First-principles data

Calculations on RhSbS$_{3}$ [P2$_{1}$/m, monoclinic] with HSE06+D3(BJ) yield a computed band gap E$_{g}$ of 0.67 eV. With r2SCAN+SOC, we obtain for the (100) surface of MgLaCu2Al [I-4m2] (4.1 Å film) a work function of 3.01 eV. With HISS, we obtain for the (110) surface of Ta2CN [Cmc21] (12.4 Å film) a work function of 2.80 eV. Calculations on a neutral C interstitial in La6In2NO [Fm-3m] (40-atom cell, from the pure elements) with MACE-MPA-0 (machine-learned potential) yield a formation energy of 1.00 eV. Calculations on Rh substituting for Ti in ilmenite-type ZnTiO3 [R-3] (1 in 8) with PBEsol+DMFT yield a largest persistent d-electron local moment in the paramagnet of 0.787 Bohr magnetons and a maximum equal-time d-shell moment of 1.401 Bohr magnetons. Calculations on the (100) surface of KInTe2 [I4/mcm] (8.6 Å film) with PET-OMAD-S (machine-learned potential) yield a γ$_{surf}$ of 0.16 J/m^2. With r²SCAN, we obtain for indium substituting for gold in Sr$_{5}$Au$_{2}$Ag [Fmmm, orthorhombic] (1 out of 8) an average DOS within approximately ±0.4 eV of the Fermi level of 0.693 states/eV per atom. Calculations on a (110)-oriented ZrIrCuAl surface [F$\bar{4}$3m, cubic] (6.6 Å thick film) with r²SCAN yield an average nearest-neighbor distance of 2.620 angstrom, a height difference between the highest and lowest nuclei in the film of 4.615 angstrom and a shortest interatomic distance of 2.578 angstrom.